Simulation summary

crystal, symmetry, case, theory, remark, result
Ge, "Fd-3m, #227", "ordered substitutional alloy with P occupying 1/16 of the Ge sites, charge-neutral Ge₁₅P cell with F-43m symmetry, sheared on the (111) plane in the [11-2] direction, remaining stresses relaxed to zero", DFT (r2SCAN), -, relative change in shear-plane spacing at 42% shear strain -0.7 %; relative change in shear-plane spacing at 45.5% shear strain -1.1 %
ZrSi₂, "Cmcm, #63", "C49 phase (c < a < b setting), (100)[001] shear, remaining stress components relaxed to zero", DFT (r2SCAN), -, relative change in shear-plane spacing at 1.4% shear strain 0.0 %; relative change in shear-plane spacing at 3.5% shear strain 0.2 %; relative change in shear-plane spacing at 7% shear strain 0.6 %; relative change in shear-plane spacing at 10.5% shear strain 1.4 %
BN, "P6₃mc, #186", "WZ, (0001)[1-100] shear loading, other σ_ij = 0", DFT (r2SCAN), past the first instability in r2SCAN, relative change in shear-plane spacing at 28% shear strain 1.9 %; relative change in shear-plane spacing at 31.5% shear strain 2.4 %; relative change in shear-plane spacing at 32.4% shear strain 2.6 %
RuSi, "Pm-3m, #221", "isotropic in-plane tensile strain, (111) orientation, out-of-plane lattice spacing optimized", DFT (r2SCAN), past the first instability in r2SCAN, ε_zz at ε_xx = ε_yy = 6% -4.6 %; ε_zz at ε_xx = ε_yy = 8% -5.5 %; ε_zz at ε_xx = ε_yy = 10% -6.1 %; ε_zz at ε_xx = ε_yy = 12% -6.6 %; ε_zz at ε_xx = ε_yy = 14% -7.0 %; ε_zz at ε_xx = ε_yy = 16% -7.4 %
CuI, "F-43m, #216", "sheared along [11-2] on (111), cell otherwise free to relax", DFT (r2SCAN), -, relative change in shear-plane spacing at 21% shear strain -0.6 %; relative change in shear-plane spacing at 24.5% shear strain -0.8 %; relative change in shear-plane spacing at 28% shear strain -1.2 %; relative change in shear-plane spacing at 31.5% shear strain -1.5 %; relative change in shear-plane spacing at 35% shear strain -1.9 %; relative change in shear-plane spacing at 38.5% shear strain -2.3 %
Al₃Sc, "Pm-3m, #221", "L1_2 structure, at 8 GPa hydrostatic pressure, shear on (111) along [11-2], other stresses relaxed, stress and strain measured from the pressurized state", DFT (r2SCAN), -, relative change in shear-plane spacing at 19.5% shear strain 2.9 %; relative change in shear-plane spacing at 21% shear strain 3.2 %; relative change in shear-plane spacing at 21.9% shear strain 3.4 %; relative change in shear-plane spacing at 22.8% shear strain 3.5 %; relative change in shear-plane spacing at 24.5% shear strain 3.7 %